Computed values

palladium indium antimonide Pd9InSb2 in P-3m1, +4.5% shear, axes [0001] and [1-100]; LDA; electronic DOS in a window of about ±0.4 eV centered on the Fermi energy 0.373 states/eV per atom; ΔE vs. the undeformed cell 5.224 meV per atom; σ_shear 2.298 GPa
Pt4CuAgGa2 intermetallic in Cmmm; PBEsol; electronic DOS in a window of about ±0.4 eV centered on the Fermi energy 0.258 states/eV per atom; VRH shear modulus G 51.16 GPa; Hill Young's modulus EH 142.0 GPa; maximum phonon frequency at Γ (simulation cell) 224.2 cm^-1; isotropic Poisson ratio (VRH) 0.388; polycrystalline longitudinal sound velocity 4.216 km s⁻¹
Ag2 Ga4 Hg1 La2 Zn1 in C222; HSE06; electronic DOS in a window of about ±0.4 eV centered on the Fermi energy 0.326 states/eV per atom; mixing energy relative to LaAgZnGa2 and LaAgHgGa2 in the I-4m2 structure -1.829 meV per atom
In2Al2N3As in Pm; r2SCAN; electronic DOS in a window of about ±0.4 eV centered on the Fermi energy 0.085 states/eV per atom; maximum phonon frequency at Γ (simulation cell) 635.1 cm^-1
zirconium selenide Zr3Se2 in I4/mmm; r²SCAN+rVV10; electronic DOS in a window of about ±0.4 eV centered on the Fermi energy 0.455 states/eV per atom
vanadium chromium boride VCr3B2 in Fmm2; LAK; electronic DOS in a window of about ±0.4 eV centered on the Fermi energy 0.673 states/eV per atom
Ti2Rh2CoNi3 intermetallic in Fmmm; r2SCAN; electronic DOS in a window of about ±0.4 eV centered on the Fermi energy 0.556 states/eV per atom; spin polarization P close to the Fermi level -48.98 %; maximum phonon frequency at Γ (simulation cell) 279.9 cm^-1; largest local spin magnetic moment μ_spin 1.593 Bohr magnetons; mixing energy relative to TiRhCo2 and TiRhNi2 in the P4/mmm structure -25.58 meV per atom
niobium nickel aluminum germanide Nb2Ni4Al3Ge3 in I4/mmm, at a pressure of 20 GPa; r²SCAN+rVV10; electronic DOS in a window of about ±0.4 eV centered on the Fermi energy 0.294 states/eV per atom
Y6AlGaSe4 in C2/m; AM05; electronic DOS in a window of about ±0.4 eV centered on the Fermi energy 0.289 states/eV per atom
AlB2-type TiB2 in P6/mmm; MS-B86bl; electronic DOS in a window of about ±0.4 eV centered on the Fermi energy 0.134 states/eV per atom
ZrTa2GaC2 in P63mc; PBEsol; electronic DOS in a window of about ±0.4 eV centered on the Fermi energy 0.304 states/eV per atom; VRH shear modulus G 134.5 GPa; Hill Young's modulus EH 331.0 GPa; c11 387.4 GPa; c12 97.32 GPa; c13 139.5 GPa
Hf4RhAg intermetallic in P4/mmm; r2SCAN; electronic DOS in a window of about ±0.4 eV centered on the Fermi energy 0.554 states/eV per atom; maximum phonon frequency at Γ (simulation cell) 177.2 cm^-1
Mo3Pt in P2/m; LDA; electronic DOS in a window of about ±0.4 eV centered on the Fermi energy 0.861 states/eV per atom
Rh2CuAl9 intermetallic in P-3m1; HSE06; electronic DOS in a window of about ±0.4 eV centered on the Fermi energy 0.352 states/eV per atom; c11 160.8 GPa; c12 135.5 GPa; c13 75.35 GPa; c33 201.5 GPa; c44 30.45 GPa
calcium niobium oxide Ca3NbO4 in P2/c; WC; electronic DOS in a window of about ±0.4 eV centered on the Fermi energy 0.176 states/eV per atom
Cu2 Pt1 Ru3 Sc3 Zr3 in Imm2; r2SCAN; electronic DOS in a window of about ±0.4 eV centered on the Fermi energy 0.607 states/eV per atom; VRH shear modulus G 45.91 GPa; Hill Young's modulus EH 125.0 GPa; maximum phonon frequency at Γ (simulation cell) 268.5 cm^-1; mixing energy relative to ScZrRuPt and ScZrRuCu in the F-43m structure -5.934 meV per atom; isotropic Poisson ratio (VRH) 0.361
calcium nickel oxide CaNi4O8 in R-3m, ε_biax = +1% in the (0001) plane; PBEsol; electronic DOS in a window of about ±0.4 eV centered on the Fermi energy 0.593 states/eV per atom; spin polarization P close to the Fermi level 29.90 %; largest local spin magnetic moment μ_spin 1.289 Bohr magnetons; ΔE vs. the undeformed cell 1.978 meV per atom; avg. in-plane stress (+ = tension) 2.872 GPa
Ti2MnTl intermetallic in P4/mmm; PBEsol (remark: doubtful: it relaxed to a cell whose proportions differ from the given one's by over 8%); electronic DOS in a window of about ±0.4 eV centered on the Fermi energy 0.663 states/eV per atom; maximum phonon frequency at Γ (simulation cell) 301.5 cm^-1
Cr3Pd2 intermetallic in Fmmm; PBEsol+SOC; electronic DOS in a window of about ±0.4 eV centered on the Fermi energy 1.077 states/eV per atom
magnesium tin arsenide MgSn2As2 in C2/m; HSE12s; electronic DOS in a window of about ±0.4 eV centered on the Fermi energy 0.237 states/eV per atom
osmium aluminum oxide OsAlO4 in P21/c; r2SCAN; electronic DOS in a window of about ±0.4 eV centered on the Fermi energy 0.358 states/eV per atom; spin polarization P close to the Fermi level -23.49 %; largest local spin magnetic moment μ_spin 0.587 Bohr magnetons
As4Se3O4 in Amm2; mTASK; electronic DOS in a window of about ±0.4 eV centered on the Fermi energy 0.050 states/eV per atom
Mg6La4CuAg in Fmm2; HSE06; electronic DOS in a window of about ±0.4 eV centered on the Fermi energy 0.678 states/eV per atom
Ca2LaYZn2 intermetallic in Pm; PBEsol (remark: doubtful: it relaxed to a cell whose proportions differ from the given one's by over 8%); electronic DOS in a window of about ±0.4 eV centered on the Fermi energy 0.992 states/eV per atom; maximum phonon frequency at Γ (simulation cell) 194.2 cm^-1; mixing energy relative to CaLaZn and CaYZn in the I4mm structure 11.50 meV per atom